r2SCAN run on low-density a-InGaZnO₄ model with ρ = 5.53 g·cm⁻³, In atom (neighbours O at 2.10, 2.11, 2.12, 2.14 and 2.23 Å; nearest metal Ga at 2.94 Å; 2.54 Å from the defect) at an O vacancy (charge +1; the missing O was bonded to 2 In, 1 Ga and 1 Zn; nearest metals Ga at 1.7 Å, Zn at 2.0 Å, In at 2.5 Å, In at 2.9 Å and Ga at 3.2 Å) (remark: a learned potential made the glass; this form is never the stable one in HSE06) finished: s-like net spin within the atom's PAW radius = 0.003 electrons, p contribution to the atom's net spin in its projector augmented-wave (PAW) sphere = 0.002 electrons, atomic d spin population ρd within the PAW radius = 0.004 electrons